Computed values

crystal	symmetry	functional	result
Zn3SrBa2	P4/mmm	r²SCAN	abs(CQ) for Sr 14.2 MHz; highest Sr NQR frequency 2.37 MHz
ordered Sr0.5Ca2.5Mg2	P4/mmm	r²SCAN	450 nm reflectance 56 %; 550 nm reflectance 60 %; 633 nm reflectance 62 %; 650 nm reflectance 63 %